hybrid DFT (HSE06) gives YCu4Zn2 (space group I4/mmm, #139) a density of states within about 0.4 eV of the Fermi level of 0.365 states/eV per atom.
DFT (r2SCAN) predicts that W3SnSe4Te4 (space group Pmm2, #25) (lattice parameters set to W3VSe4Te4 values) has a density of states within about 0.4 eV of the Fermi level of 0.366 states/eV per atom.
WC gives Sc4Nb4Sn3Ge (space group I4mm, #107) a density of states within about 0.4 eV of the Fermi level of 0.807 states/eV per atom.
hybrid DFT (HSE06) gives Ca3W2N6 (space group I4/mmm, #139) (biaxial ε∥ = -1.2%, (001) plane) a density of states within about 0.4 eV of the Fermi level of 0.056 states/eV per atom, an energy relative to the unstrained cell of 4.521 meV/atom and a mean in-plane stress, positive in tension of -4.519 GPa.
DFT (PBEsol) predicts that Hf3TaIn8 (space group I4/mmm, #139) has a density of states within about 0.4 eV of the Fermi level of 0.576 states/eV per atom, a highest zone-centre vibration of the computed cell of 166.5 cm⁻¹ and an energy of mixing from HfIn2 and TaIn2 in the P4/mmm structure of -0.445 meV/atom.
DFT-LDA gives Y6Cr2InN3 (space group C2/m, #12) (remark: not the ground state) a density of states within about 0.4 eV of the Fermi level of 0.701 states/eV per atom, a spin polarisation near the Fermi level of 2.59 % and a largest spin moment on one atom of 4.170 μB.
DFT-LDA predicts that Mo2WRh5 (space group Amm2, #38) has a density of states within about 0.4 eV of the Fermi level of 0.784 states/eV per atom.
rVV10 gives FeTaTe3 (space group P2_1/m, #11) a density of states within about 0.4 eV of the Fermi level of 0.598 states/eV per atom, a spin polarisation near the Fermi level of -5.77 % and a largest spin moment on one atom of 2.144 μB.
hybrid DFT (HSE06) gives face-centered cubic Ag a density of states within about 0.4 eV of the Fermi level of 0.232 states/eV per atom.
DFT (r2SCAN) gives La3SbBiAs (space group C2/c) a density of states within about 0.4 eV of the Fermi level of 0.122 states/eV per atom, a highest zone-centre vibration of the computed cell of 149.4 cm⁻¹ and an energy of mixing from La3SbAs2 and La3SbBi2 in the Immm structure of 16.58 meV/atom.
PBEsol+SOC predicts that Sn2GeSi9 (space group P3m1, #156) has a density of states within about 0.4 eV of the Fermi level of 0.129 states/eV per atom.
rVV10 predicts that V3Se2 (space group I4/mmm, #139) has a density of states within about 0.4 eV of the Fermi level of 0.824 states/eV per atom and a highest zone-centre vibration of the computed cell of 348.7 cm⁻¹.
vdW-DF2 gives AgCuZn2 (space group Pmmn) (on the lattice of PdCuZn2) a density of states within about 0.4 eV of the Fermi level of 0.302 states/eV per atom.
hybrid DFT (HSE06) gives In2B5P3As4 (space group R3m, #160) (remark: doubtful: this method may have relaxed the cell to another structure than the given one) a density of states within about 0.4 eV of the Fermi level of 0.122 states/eV per atom.
DFT-LDA predicts that MoS3 (space group Imma, #74) has a density of states within about 0.4 eV of the Fermi level of 0.649 states/eV per atom.
hybrid DFT (HSE06) gives Ti8CN (space group Fm-3m, #225) a density of states within about 0.4 eV of the Fermi level of 0.900 states/eV per atom, a shear modulus (Hill average) of 74.56 GPa, a Young's modulus (Hill average) of 194.8 GPa, a highest zone-centre vibration of the computed cell of 614.3 cm⁻¹, an energy of mixing from Ti4N and Ti4C in the Pm-3m structure of -4.618 meV/atom and a Poisson's ratio (Hill average) of 0.306.